Formula & System & Method & Remark & Result \\
\hline
the reaction MoF5* → MoF4* + F* on Mo(321) & - & r2SCAN+rVV10//rev-vdW-DF2 & the same calculation in rev-vdW-DF2 missed its lab check; it probably has a faster way to split & activation barrier from the adsorbed reactant 0.01 eV; energy of the transition state relative to the gas-phase reactant -5.24 eV \\
reaction Al(Me-amd)(CH3)2* → Al(Me-amd)(CH3)* + CH3* on Ru(10-11) & Me-amd: N,N'-dimethylacetamidinate & optB88-vdW//rev-vdW-DF2 & the same calculation in rev-vdW-DF2 missed its lab check; the saddle is mainly another motion than the bond's breaking & activation barrier from the adsorbed reactant 0.03 eV; energy of the transition state relative to the gas-phase reactant -2.90 eV \\
bond scission of adsorbed CH$_3$NHCH$_2$ that gives CH$_3$NHCH* and H* on rhodium (111) & - & r2SCAN+rVV10//rev-vdW-DF2 & the same calculation in rev-vdW-DF2 missed its lab check; the slab's lower magnetic state isn't used & activation barrier from the adsorbed reactant 0.40 eV \\
Si$_3$H$_8$* dissociation to SiH$_3$SiH$_2$SiH$_2$* + H* over Si-precovered, Si-terminated tetragonal MoSi$_2$(112) (16.9 adatoms/nm²) & simulation cell of 1.24 nm² in the surface plane & rev-vdW-DF2 & this method missed its lab check on clean surfaces' barriers; the surface itself rearranges; the layer rearranges into a lower form than its reference; the layer has a lower arrangement that the search missed; counts from the reactant's rearranged layer & activation barrier from the adsorbed reactant 0.50 eV; reverse activation barrier from the separately adsorbed products 1.79 eV \\
bond scission of adsorbed CCHCHCHCHC that gives CCHCHCHCC* and H* on iridium (111) & - & rev-vdW-DF2 & this method missed its lab check & activation barrier from the adsorbed reactant 1.58 eV \\
the reaction Ta(NH2)Cl* → Ta(NH)Cl* + H* on N-terminated ε-TaN(10-11) & - & r2SCAN+rVV10//rev-vdW-DF2 & the same calculation in rev-vdW-DF2 missed its lab check & activation barrier from the adsorbed reactant 0.90 eV \\